W2Ru5Co (space group Amm2) / DFT-PBEsol / average volume per atom: 13.5 A^3/atom
C18H8N4O2 (space group C2/m) / AK13 (remark: doubtful) / mh* (harmonic average over directions): 3.293 mₑ
NaScAg2Cl6 (space group R3), at 6 GPa / DFT-HSE06 / calculated electronic band gap: 4.58 eV
Ga2In4Se5S (space group P3m1), +2.4% uniaxial strain along [1-100], other dimensions held / PET-MAD-S 1.6+D3(BJ) (machine-learned potential) / energy difference ΔE with respect to the unstrained lattice: 3.676 meV/atom / applied uniaxial stress (σ > 0 for tension): 1.775 GPa
Ga5CuRu4 (space group P4/mmm) / PET-MAD-S 1.6 (machine-learned potential) / formation enthalpy: -0.32 eV per atom
Zn2SnSiO6 (space group R3) / DFT-HSE06 / incompressibility: 232 GPa
TiFeRhGe (space group F-43m), on the lattice of MnFeRhGe / DFT-PBEsol / largest local magnetic moment (spin contribution): 0.929 Bohr magnetons
Hf5S4 (space group I4/m) / DFT-PBEsol (remark: doubtful) / near-Fermi-level density of states (DOS, window half-width ≈ 0.2 eV): 0.475 states/eV per atom